{"compound": "N vacancy near the SiO₂/Al₀.₂₅Ga₀.₇₅N interface, polar faces of Al₀.₂₅Ga₀.₇₅N", "system": "0.7 Å into the Al0.25Ga0.75N from interface 2, the N face, (000-1), of Al0.25Ga0.75N against SiO2, total charge +1, reaction: among the atoms of the N vacancy + H2, a step that breaks Al-H, Ga-H, Ga-H and Si-H and forms Al-H, Ga-H, Ga-H and Si-H", "method": "HSE", "remark": "one path at one site in one model; a more direct path may be much lower; not checked against measurements", "ETS − EIS [eV]": 2.74, "Ea,rev [eV]": 2.74}
{"compound": "O vacancy near the interface of amorphous HfO₂ on single-layer MoS₂", "system": "6.1 Å into the amorphous HfO2 from interface 1, total charge +2, reaction: H in the O vacancy + H on a nearby anion → the vacancy + H2", "method": "r2SCAN+rVV10", "remark": "one path at one site in one model; the reactants have a lower arrangement; not checked against measurements", "ETS − EIS [eV]": 0.31}
{"compound": "Si dangling bond (three O back-bonds) near the interface of nitrided SiO₂ on Si₀.₇₅Ge₀.₂₅(110), the Si₀.₇₅Ge₀.₂₅ being strained to Si", "system": "6.1 Å into the amorphous SiO2 from interface 1, total charge +1, reaction: Si-H + H on an anion → bare Si + H2", "method": "r²SCAN", "remark": "one path at one site in one model; the same calculation in HSE06 missed its lab check", "ETS − EIS [eV]": 0.47, "Ea,rev [eV]": 0.15, "ΔE_rxn [eV]": 0.31}
{"compound": "dangling bond of Si3≡C• type near the SiO₂/4H-SiC(11̄00) interface", "system": "1.2 Å into the 4H-SiC from interface 2, total charge 0, reaction: C• + H2 → C-H + H", "method": "r2SCAN+rVV10", "remark": "one path at one site in one model; the same calculation in HSE06 missed its lab check", "ETS − EIS [eV]": 0.71, "Ea,rev [eV]": 0.49, "ΔE_rxn [eV]": 0.23}
{"compound": "regular Si-O bond near the interface of orthorhombic HfO₂(100) on amorphous SiO₂", "system": "0.6 Å into the amorphous SiO2 from interface 1, total charge 0, reaction: among the atoms of Si-O + H2O, a step that breaks Hf-O, Hf-O and O-H and forms Hf-O and O-H", "method": "RPBE", "remark": "one path at one site in one model; a more direct path may be much lower; not checked against measurements", "ETS − EIS [eV]": 2.04, "Ea,rev [eV]": 0.44}
{"compound": "an N vacancy near the interface of HfO2 on GaN(0001)", "system": "1.5 Å into the GaN from interface 1, the Ga face, (0001), of GaN against HfO2, total charge +1, reaction: the N vacancy + H2 → 2 H on its cations", "method": "HSE", "remark": "one path at one site in one model; the start was held apart, and is no minimum; a doubtful saddle; may include a change elsewhere in the stack; no saddle lies above both ends; the climb out of an intermediate well exceeds this barrier; more than one step, with one saddle converged; not checked against measurements", "ETS − EIS [eV]": 0.00}
{"compound": "regular Zr-O bond near the interface of orthorhombic Hf₀.₅Zr₀.₅O₂(100) on amorphous SiO₂", "system": "0.6 Å into the orthorhombic Hf0.5Zr0.5O2 from interface 1, total charge 0, reaction: Zr-O + H2 → Zr-H + H-O", "method": "RPBE", "remark": "one path at one site in one model; not checked against measurements", "ETS − EIS [eV]": 1.70, "Ea,rev [eV]": 0.77, "ΔE_rxn [eV]": 0.93}
{"compound": "As dangling-bond centre with one As, one Ga and one In neighbour near the interface of Al₂O₃ and As-terminated In₀.₅Ga₀.₅As(001)", "system": "1.4 Å into the In0.5Ga0.5As from interface 2, the lower As-terminated (001) face of In0.5Ga0.5As against Al2O3, total charge 0, reaction: among the atoms of As-Cl + H2O, a step that breaks As-Cl, Al-O, Al-O and O-H and forms As-O, O-H, O-Al, Al-Cl and Al-O", "method": "HISS", "remark": "one path at one site in one model; a more direct path may be much lower; an end point may not be fully relaxed; more than one step, with one saddle converged; the path dips below its start; not checked against measurements", "ETS − EIS [eV]": 1.87}
{"compound": "three-coordinated Si defect (2 × Si, 1 × O neighbors) near the interface of Si(001) with HfO₂", "system": "0.6 Å into the Si from interface 2, the lower (001) face of Si against HfO2, total charge 0, reaction: among the atoms of Si-F + H2O, a step that breaks Si-F, Hf-O, O-Hf, Hf-O and O-H and forms Si-O, O-Hf, O-H, Hf-F and Hf-O", "method": "r2SCAN+rVV10", "remark": "one path at one site in one model; a more direct path may be much lower; an end point may not be fully relaxed; not checked against measurements", "ETS − EIS [eV]": 1.83}
{"compound": "Si₀.₅Ge₀.₅(001)/SiO₂ interface with Si₀.₅Ge₀.₅ pseudomorphically strained to Si", "system": "Si dangling bond (backed by two Si and one Ge, a model of the Pb1 centre) near the interface, 1.0 Å into the Si0.5Ge0.5 from interface 1, total charge 0, reaction: Si• + NH3 → Si-NH2 + H", "method": "HSE", "remark": "one path at one site in one model; the bonds that change differ from those named; the released atom ends up bonded, not free; not checked against measurements", "ETS − EIS [eV]": 1.75}
{"compound": "Si dangling bond with one Ge, one O and one Si neighbour near the interface of HfO₂/SiO₂ on (001)-oriented Si₀.₇₅Ge₀.₂₅ strained to Si", "system": "0.6 Å into the Si0.75Ge0.25 from interface 1, the upper (001) face of Si0.75Ge0.25 against SiO2, total charge 0, reaction: Si• + H2O → Si-OH + H", "method": "r²SCAN", "remark": "one path at one site in one model; the released atom ends up bonded, not free; an end point may not be fully relaxed; the path dips below its start; not checked against measurements", "ETS − EIS [eV]": 0.37}
{"compound": "dangling bond of C3≡Si• type near the Al₂O₃/4H-SiC(0001) interface", "system": "0.9 Å into the 4H-SiC from interface 1, the Si face, (0001), of 4H-SiC against Al2O3, total charge 0, reaction: Si-H → bare Si + H on a nearby anion", "method": "r²SCAN", "remark": "one path at one site in one model; the same calculation in HSE06 missed its lab check", "ETS − EIS [eV]": 2.40, "Ea,rev [eV]": 0.06, "ΔE_rxn [eV]": 2.34}